Simulation summary

a shorted capacitor of wurtzite Al0.67Sc0.33N (0001) between Pt(111) electrodes, 8 cation planes thick, ordered alloy with zigzag chains of the rarer cation, fcc Pt strained to fit the film, single domain, with In in place of all the outermost cations at its top interface, polarized away from the top interface, planes counted from the interface that the polarization points away from
functional: r2SCAN+rVV10
remark: not checked against measurements; an interface reacted
PDOS of cation plane 1 at the Fermi level: 0.18 per eV per cation
PDOS of cation plane 2 at the Fermi level: 0.013 per eV per cation
PDOS of cation plane 3 at the Fermi level: 0.0037 per eV per cation
PDOS of cation plane 4 at the Fermi level: 0.00065 per eV per cation
PDOS of cation plane 5 at the Fermi level: 0.00058 per eV per cation
PDOS of cation plane 6 at the Fermi level: 0.00098 per eV per cation

shorted capacitor of tetragonal (P4mm) PbTiO3 (001) between Ru(0001) electrodes, 11 cation planes thick, ending in TiO2, hcp Ru strained to fit the film, abrupt single-domain model, planes counted from the interface that the polarization points away from
functional: r2SCAN+rVV10
remark: not checked against measurements
PDOS of cation plane 1 at the Fermi level: 0.074 per eV per cation
PDOS of cation plane 2 at the Fermi level: 0.0038 per eV per cation
PDOS of cation plane 3 at the Fermi level: 0.0045 per eV per cation
PDOS of cation plane 4 at the Fermi level: 0.00016 per eV per cation
PDOS of cation plane 5 at the Fermi level: 0.0058 per eV per cation
PDOS of cation plane 6 at the Fermi level: 7.9e-05 per eV per cation

ferroelectric o-phase (Pca21) Hf0.5Zr0.5O2 (111) layer between two grounded Ru (0001) contacts, 6 cation planes thick, ordered alloy, hcp Ru strained to fit the film, abrupt single-domain model, polarization counted from cubic fluorite, with Sr in place of all the outermost cations and 1 O removed for each outermost cation at its top interface, polarized away from the top interface, polarity named as it started, planes counted from the interface that the polarization points away from
functional: r2SCAN+rVV10
remark: not checked against measurements; the film didn't stay uniform, so its phase and any polarization are only the starting ones
PDOS of cation plane 1 at the Fermi level: 0.035 per eV per cation
PDOS of cation plane 2 at the Fermi level: 0.0016 per eV per cation
PDOS of cation plane 3 at the Fermi level: 7.6e-05 per eV per cation
PDOS of cation plane 4 at the Fermi level: 0.00031 per eV per cation
PDOS of cation plane 5 at the Fermi level: 0.0057 per eV per cation
PDOS of cation plane 6 at the Fermi level: 0.12 per eV per cation

shorted Hf0.5Zr0.5O2-based FeCAP (Pca21 phase, (111) orientation) with Pt(111) electrodes, 6 cation planes thick, ordered alloy, fcc Pt strained to fit the film, abrupt single-domain model, polarization counted from cubic fluorite, with Al in place of all the outermost cations and 1/2 O removed for each outermost cation at its top interface, polarized toward the top interface, planes counted from the interface that the polarization points away from
functional: r2SCAN+rVV10
remark: not checked against measurements; an electrode reconstructed
PDOS of cation plane 1 at the Fermi level: 0.031 per eV per cation
PDOS of cation plane 2 at the Fermi level: 0.0022 per eV per cation
PDOS of cation plane 3 at the Fermi level: 0.00012 per eV per cation
PDOS of cation plane 4 at the Fermi level: 0.00020 per eV per cation
PDOS of cation plane 5 at the Fermi level: 0.0053 per eV per cation
PDOS of cation plane 6 at the Fermi level: 0.011 per eV per cation

(0001)-oriented wurtzite Al0.67Sc0.33N between short-circuited titanium-terminated TiN(111) electrodes, 8 cation planes thick, ordered alloy with zigzag chains of the rarer cation, rock-salt TiN strained to fit the film, abrupt single-domain model, with 1/3 N removed and 1/3 O added for each outermost cation at its top interface, polarized toward the top interface, planes counted from the interface that the polarization points away from
functional: r2SCAN+rVV10
remark: not checked against measurements; the electrode is strained by up to 5.6%
PDOS of cation plane 1 at the Fermi level: 0.052 per eV per cation
PDOS of cation plane 2 at the Fermi level: 0.0072 per eV per cation
PDOS of cation plane 3 at the Fermi level: 0.00076 per eV per cation
PDOS of cation plane 4 at the Fermi level: 0.00011 per eV per cation
PDOS of cation plane 5 at the Fermi level: 8.1e-05 per eV per cation
PDOS of cation plane 6 at the Fermi level: 0.00055 per eV per cation

ferroelectric o-phase (Pca21) Hf0.5Zr0.5O2 (001) layer between two grounded Ti (0001) contacts, 8 cation planes thick, ordered alloy, hcp Ti strained to fit the film, abrupt single-domain model, polarization counted from cubic fluorite, polarized from bottom to top, with one O moved from the film's outermost layer into the electrode at the bottom interface, one per 79 Å², neutral cell, planes counted from the interface that the polarization points away from
functional: r2SCAN+rVV10
remark: not checked against measurements; the film became distorted at an interface
PDOS of cation plane 1 at the Fermi level: 0.13 per eV per cation
PDOS of cation plane 2 at the Fermi level: 0.018 per eV per cation
PDOS of cation plane 3 at the Fermi level: 0.0020 per eV per cation
PDOS of cation plane 4 at the Fermi level: 0.00022 per eV per cation
PDOS of cation plane 5 at the Fermi level: 0.00065 per eV per cation
PDOS of cation plane 6 at the Fermi level: 0.0073 per eV per cation

tetragonal P4mm PbZr0.5Ti0.5O3(001) ferroelectric capacitor with Au(001) electrodes under short-circuit boundary conditions, 17 cation planes thick, ending in PbO, ordered alloy, fcc Au strained to fit the film, abrupt single-domain model, planes counted from the interface that the polarization points away from
functional: r2SCAN+rVV10
remark: not checked against measurements
PDOS of cation plane 1 at the Fermi level: 0.0089 per eV per cation
PDOS of cation plane 2 at the Fermi level: 0.0073 per eV per cation
PDOS of cation plane 3 at the Fermi level: 0.00037 per eV per cation
PDOS of cation plane 4 at the Fermi level: 0.00046 per eV per cation
PDOS of cation plane 5 at the Fermi level: 1.2e-05 per eV per cation
PDOS of cation plane 6 at the Fermi level: 3.1e-05 per eV per cation

a shorted capacitor of wurtzite AlN (0001) between Ni-ended NiSi2(001) electrodes, 8 cation planes thick, fluorite-type NiSi2 strained to fit the film, abrupt single-domain model, polarized from bottom to top, with one N vacancy in the outermost layer at the bottom interface, one per 75 Å², neutral cell, planes counted from the interface that the polarization points away from
functional: r2SCAN+rVV10
remark: not checked against measurements; an electrode reconstructed
PDOS of cation plane 1 at the Fermi level: 0.0060 per eV per cation
PDOS of cation plane 2 at the Fermi level: 0.00044 per eV per cation
PDOS of cation plane 3 at the Fermi level: 4.4e-05 per eV per cation
PDOS of cation plane 4 at the Fermi level: 8.1e-06 per eV per cation
PDOS of cation plane 5 at the Fermi level: 3.7e-05 per eV per cation
PDOS of cation plane 6 at the Fermi level: 0.00036 per eV per cation

FE Hf0.5Zr0.5O2(001) (Pca2_1) between Si-terminated CoSi2(001) plates with no voltage across them, 8 cation planes thick, ordered alloy, fluorite-type CoSi2 strained to fit the film, abrupt single-domain model, polarization counted from cubic fluorite, with 1/2 O added for each outermost cation at its top interface, polarized away from the top interface, planes counted from the interface that the polarization points away from
functional: r2SCAN+rVV10
remark: not checked against measurements; the electrode is strained by up to 5.1%
PDOS of cation plane 1 at the Fermi level: 0.031 per eV per cation
PDOS of cation plane 2 at the Fermi level: 0.0016 per eV per cation
PDOS of cation plane 3 at the Fermi level: 8.5e-05 per eV per cation
PDOS of cation plane 4 at the Fermi level: 8.6e-06 per eV per cation
PDOS of cation plane 5 at the Fermi level: 4.5e-05 per eV per cation
PDOS of cation plane 6 at the Fermi level: 0.00061 per eV per cation

shorted Hf0.5Zr0.5O2-based FeCAP (Pca21 phase, (111) orientation) with Ir(111) electrodes, 6 cation planes thick, ordered alloy, fcc Ir strained to fit the film, abrupt single-domain model, polarization counted from cubic fluorite, polarized from bottom to top, with one O vacancy just above cation plane 5 from the bottom (by its place in the cubic fluorite), on a site that is fourfold in the bulk, one per 45 Å², neutral cell, planes counted from the interface that the polarization points away from
functional: r2SCAN+rVV10
remark: not checked against measurements
PDOS of cation plane 1 at the Fermi level: 0.058 per eV per cation
PDOS of cation plane 2 at the Fermi level: 0.0036 per eV per cation
PDOS of cation plane 3 at the Fermi level: 0.00023 per eV per cation
PDOS of cation plane 4 at the Fermi level: 0.00036 per eV per cation
PDOS of cation plane 5 at the Fermi level: 0.0051 per eV per cation
PDOS of cation plane 6 at the Fermi level: 0.093 per eV per cation

orthorhombic (Pca2_1) Hf0.5Zr0.5O2(001) ferroelectric capacitor with O-terminated IrO2(100) electrodes at zero bias, 8 cation planes thick, ordered alloy, rutile IrO2 strained to fit the film, abrupt single-domain model, polarization counted from cubic fluorite, with 1/2 O removed and 1/2 F added for each outermost cation at its top interface, polarized toward the top interface, planes counted from the interface that the polarization points away from
functional: r2SCAN+rVV10
remark: not checked against measurements; an electrode reconstructed; the film became distorted at an interface
PDOS of cation plane 1 at the Fermi level: 0.052 per eV per cation
PDOS of cation plane 2 at the Fermi level: 0.0032 per eV per cation
PDOS of cation plane 3 at the Fermi level: 0.00040 per eV per cation
PDOS of cation plane 4 at the Fermi level: 2.6e-05 per eV per cation
PDOS of cation plane 5 at the Fermi level: 1e-05 per eV per cation
PDOS of cation plane 6 at the Fermi level: 0.00013 per eV per cation

(0001)-oriented wurtzite Ga0.67Sc0.33N between short-circuited tantalum-terminated TaC(111) electrodes, TaC in the rock-salt structure constrained to the film's in-plane cell, ordered alloy 8 cationic layers thick with minority cations along zigzag chains, one domain, sharp interfaces, polarization directed away from the electrode next to the first layer
functional: r2SCAN+rVV10
remark: not checked against measurements
PDOS of cation plane 1 at the Fermi level: 0.094 per eV per cation
PDOS of cation plane 2 at the Fermi level: 0.0079 per eV per cation
PDOS of cation plane 3 at the Fermi level: 0.0011 per eV per cation
PDOS of cation plane 4 at the Fermi level: 0.00024 per eV per cation
PDOS of cation plane 5 at the Fermi level: 0.00048 per eV per cation
PDOS of cation plane 6 at the Fermi level: 0.0029 per eV per cation